DFT results

## free-standing (110) slab of polar orthorhombic (Pca21) HfO₂ with 8 cation layers, polar axis c, with 4 H2O taken up on each face per 36 Å² cell
r2SCAN+rVV10 results
remark: not checked against measurements
average net cation charge from Bader analysis in cation layer 1 from the surface, mean of both surfaces: 2.68 e
average net cation charge from Bader analysis in cation layer 2 from the surface, mean of both surfaces: 2.66 e
average net cation charge from Bader analysis in cation layer 3 from the surface, mean of both surfaces: 2.66 e
average net cation charge from Bader analysis in cation layer 4 from the surface, mean of both surfaces: 2.66 e